Calculated properties

Task: estimate the MS0 result for Te substituting for Bi (5-fold site) in BiAt (C2/m) (1 in 12) (remark: doubtful: the moment doesn't fit the electron count, so bands are partly filled on this k-mesh).
Answer: net spin magnetization integrated over the cell 0.519 μB and highest spin magnetic moment among all atomic sites 0.156 μB

Task: estimate the HSEsol result for a (110) surface slab of Zr2TaFe (ca. 9 Å thick) (remark: doubtful).
Answer: net magnetization 0.19 μB/atom

Q: What does PBEsol give for a Zn-on-Al substitution in B2 NiAl (with 12.5% zinc)?
A: The density of states within about 0.4 eV of the Fermi energy is 0.475 states/eV per atom.

Q: What does LDA give for a Cd-on-Zn substitution (site 3 of 3) in Ti2Zn5Sn (No. 55) (substitution level 1/20)?
A: The density of states within about 0.4 eV of the Fermi energy is 0.436 states/eV per atom.